{"compound": "reaction Al(iPr-amd)Cl* → Al(iPr-amd)* + Cl* on Al-terminated Ni2Al3(10-11)", "system": "iPr-amd: N,N'-diisopropylacetamidinate", "method": "rev-vdW-DF2", "Al-Cl distance in the transition state (breaking bond) [Å]": 3.07, "magnitude of the transition state's imaginary frequency (rigid slab) [cm-1]": 62, "net Bader charge on the adsorbate in the transition state [e]": -1.30, "zero-point correction to the forward barrier [eV]": 0.01}
{"compound": "elementary step AlClI2* + * → AlI2* + Cl* on NiAl(100) with Al termination", "method": "rev-vdW-DF2", "Al-Cl distance in the transition state (breaking bond) [Å]": 3.02, "magnitude of the transition state's imaginary frequency (rigid slab) [cm-1]": 106, "net Bader charge on the adsorbate in the transition state [e]": -1.85, "zero-point correction to the forward barrier [eV]": -0.03}